First-principles data

r²SCAN gives diffusion of the pair of substitutional Al and a vacancy on Ni sites along the (110) twin boundary in MnP-type NiSi (remark: not checked against measurements) a segregation energy from the same defect in bulk NiSi (negative if bound) of -1.04 eV.